First-principles data

## Mo2IrSi3 (P4/mmm, No. 123), +3% biaxial strain in the (110) plane
PBEsol results
near-Fermi-level density of states (DOS, window half-width ≈ 0.2 eV): 0.662 states/eV per atom
strain energy per atom: 22.42 meV per atom
average of the two in-plane principal stresses (tension taken as positive): 8.229 GPa

## Rh3ZnGa2 (P4/mmm)
r2SCAN results
near-Fermi-level density of states (DOS, window half-width ≈ 0.2 eV): 0.210 states/eV per atom

## Hf2CN (Pnnm, No. 58)
HSE06 results
near-Fermi-level density of states (DOS, window half-width ≈ 0.2 eV): 0.193 states/eV per atom

## Sc4BiTe4 (C2/m, No. 12)
OFR2 results
near-Fermi-level density of states (DOS, window half-width ≈ 0.2 eV): 0.382 states/eV per atom

## SrAgP (P-6m2, No. 187), on the lattice of SrPdP
LDA+SOC results
near-Fermi-level density of states (DOS, window half-width ≈ 0.2 eV): 0.345 states/eV per atom
average band velocity magnitude at EF: 4.093 10⁵ m/s

## Sr2P (I4_1/amd, No. 141)
PBEsol results
near-Fermi-level density of states (DOS, window half-width ≈ 0.2 eV): 0.803 states/eV per atom
orientationally averaged unscreened plasma frequency: 1.624 eV
basal-plane Drude plasma energy ħω_p: 1.640 eV
intraband plasma frequency ωp (E ∥ c): 1.591 eV
⟨ρλ⟩ (orientational average): 43.57 10⁻¹⁶ Ω m²
(ρλ)_ab: 39.13 10⁻¹⁶ Ω m²

## MoRu3Al2 (P4/mmm, No. 123)
PBEsol results
near-Fermi-level density of states (DOS, window half-width ≈ 0.2 eV): 0.653 states/eV per atom
modulus of rigidity (Hill average): 109.8 GPa
isotropic Young's modulus in the Voigt–Reuss–Hill (VRH) scheme: 286.4 GPa
stiffness matrix element C11: 344.1 GPa
stiffness matrix element C12: 168.5 GPa
stiffness matrix element C13: 203.4 GPa

## La3Ga2 (I4/mmm, No. 139), -3% biaxial strain in the (001) plane
r2SCAN results
near-Fermi-level density of states (DOS, window half-width ≈ 0.2 eV): 1.079 states/eV per atom
strain energy per atom: 6.557 meV per atom
average of the two in-plane principal stresses (tension taken as positive): -0.883 GPa

## BaLa2Cu (P4mm, No. 99), on the lattice of BaLa2Ag
r2SCAN+SOC results
near-Fermi-level density of states (DOS, window half-width ≈ 0.2 eV): 1.351 states/eV per atom
average band velocity magnitude at EF: 2.631 10⁵ m/s

## Zr4BN3 (Pm-3m)
LDA+SOC results
near-Fermi-level density of states (DOS, window half-width ≈ 0.2 eV): 0.323 states/eV per atom

## Cu4SSeTe2 (P3m1, No. 156)
HISS+SOC results
near-Fermi-level density of states (DOS, window half-width ≈ 0.2 eV): 0.562 states/eV per atom

## Sc4PSe3 (Pm-3m)
HSE06 results
remark: doubtful
near-Fermi-level density of states (DOS, window half-width ≈ 0.2 eV): 0.465 states/eV per atom

## NiSn (P6_3/mmc, No. 194)
HISS results
near-Fermi-level density of states (DOS, window half-width ≈ 0.2 eV): 0.362 states/eV per atom
average band velocity magnitude at EF: 10.28 10⁵ m/s

## WZrGe2 (P-6m2, No. 187), on the lattice of WTiGe2
HSE06 results
remark: doubtful
near-Fermi-level density of states (DOS, window half-width ≈ 0.2 eV): 0.349 states/eV per atom

## WPd3 (I4/mmm, No. 139), at 2.5 GPa
HSE06 results
near-Fermi-level density of states (DOS, window half-width ≈ 0.2 eV): 0.485 states/eV per atom
average band velocity magnitude at EF: 5.359 10⁵ m/s

## LaAu2AgZn2 (P-3m1, No. 164), on the lattice of SrAu2AgZn2
r2SCAN results
near-Fermi-level density of states (DOS, window half-width ≈ 0.2 eV): 0.586 states/eV per atom
orientationally averaged unscreened plasma frequency: 5.041 eV
basal-plane Drude plasma energy ħω_p: 5.666 eV
intraband plasma frequency ωp (E ∥ c): 3.466 eV
⟨ρλ⟩ (orientational average): 11.79 10⁻¹⁶ Ω m²
(ρλ)_ab: 9.941 10⁻¹⁶ Ω m²